First-principles data

Compound  Space group  Case  Functional  Remark  Result  experiment
intermetallic SrCo₂Al₉  P6/mmm  -  HISS  -  average DOS within approximately ±0.4 eV of the Fermi level 0.119 states/eV per atom  -
Ga₄Al₂N₃P₃  P2  zinc substituting for aluminum (site 1 of 2), 1 in 8  DFT (PBEsol)  doubtful  substitutional energy 1.55 eV  -
Cd₇ZnS₂Se₆  Pm  tellurium substituting for sulfur (next to 3 Cd and 1 Zn), 1 in 4  HSE06 hybrid DFT  -  calculated largest gap near E_F 1.465 eV; calculated energy gap between occupied and unoccupied states 1.465 eV  -
TiAl3-type Pd₃In  I4/mmm  lead substituting for indium, 1 in 8  r²SCAN+SOC  -  average DOS within approximately ±0.4 eV of the Fermi level 0.454 states/eV per atom  -
VPd5Cu4  P4/mmm  (110) surface, 8.5 Å film  DFT (PBEsol)  -  average DOS within approximately ±0.2 eV of the Fermi level 0.622 states/eV per atom; spin polarization around the Fermi energy 26.99 %; largest atomic spin magnetic moment 1.672 μB  -
Ti₄MoC₄N  R3̄m  neutral nitrogen self-interstitial, 40-atom cell  HSE06 hybrid DFT  -  average DOS within approximately ±0.4 eV of the Fermi level 0.214 states/eV per atom  -
PbClBr  Pnma  -  DFT-LDA  doubtful: it includes the strain energy of another functional's geometry  heat of formation -1.25 eV/atom  -
Ta4NbGe  Amm2  -  DFT-LDA  doubtful: it includes the strain energy of another functional's geometry  heat of formation -0.09 eV/atom  -
Nb2Pd  Fmmm  (100) surface, 3.6 Å film  vdW-DF2  doubtful: it includes the strain energy of another functional's geometry  surface energy per unit area 1.83 J/m²  -
Sr₃ScTa₂O₉ (strontium scandium tantalum oxide)  P3̄m1  neutral scandium on the strontium site (site 1 of 2), 30-atom cell, from the pure elements  DFT (PBEsol)  -  ΔE_f 3.25 eV  -
Sr₄CaS₅ (strontium calcium sulfide)  I4/mmm  neutral hydrogen interstitial, 30-atom cell, from the pure elements  optPBE-vdW  doubtful: it includes the strain energy of another functional's geometry  ΔE_f 1.96 eV  -
LaAlGe₂ (lanthanum aluminum germanide)  -  (001) slab, about 7 Å thick (on the ordered crystal's own axes), with Cu for the outermost Al  vdW-DF-C09  doubtful  work function 3.91 eV  -
intermetallic WRu₃(1 0 0) surface  I4/mmm  7.6 Å film  HSE06 hybrid DFT  -  work function 4.68 eV  -
SrIrNiSb₂ (strontium iridium nickel antimonide)  P4/nmm  (1 0 0) slab, 11.4 Å film  HISS  -  calculated bandgap 0.00 eV  -
Mg2SiO4  Fd-3m  Zn substituting for Si, 1 in 8  PBEsol+D3(BJ)  -  net μ_spin per cell 2 μB; largest atomic spin magnetic moment 0.296 μB  -
BaGeAs₂(1 1 0) surface  I4̄2d  15.8 Å film  HSE06 hybrid DFT  -  calculated bandgap 1.07 eV  -
Pb₂Sn₂MgCdSe₆  C2  -  HSEsol  -  calculated bandgap 0.60 eV  -
Pb₃Se₂Te(112̄0) surface  P3̄m1  4.4 Å film  r²SCAN+rVV10  -  E_vac − E_VBM 4.99 eV  -
Y₂IrGe (yttrium iridium germanide)  -  (010) slab, about 8 Å thick (on the ordered crystal's own axes), with Ni for the outermost Ir  r2SCAN meta-GGA  -  work function 3.45 eV  -
Mg₂GeO₄  Imma  titanium substituting for germanium, 1 in 4  BEEF-vdW  -  calculated largest gap near E_F 2.645 eV; calculated energy gap between occupied and unoccupied states 2.645 eV  Mg2GeO4 (spinel, Fd-3m): optical gap 5.1 eV (film, spectroscopic ellipsometry)
β-Co(1 1 1) surface  -  8.0 Å film  HSE06 hybrid DFT  doubtful  work function 4.53 eV  Co (fcc, Fm-3m): work function 5 eV
Cs4BaCaCl4IBr3  Amm2  -  HSE06 hybrid DFT  -  conduction-band effective mass 0.39 mₑ  -
MgIr2Zn6  -  (11-20) film, about 7 Å thick ({10-10} on the underlying hexagonal axes), with Cd for the outermost Zn  DFT (PBEsol)  -  average DOS within approximately ±0.2 eV of the Fermi level 0.436 states/eV per atom  -
In₂Ga₅As₆Sb  R3m  neutral gallium on the indium site (next to 4 As), 42-atom cell, from the pure elements  r²SCAN+D4  doubtful: it includes the strain energy of another functional's geometry  ΔE_f -0.20 eV  -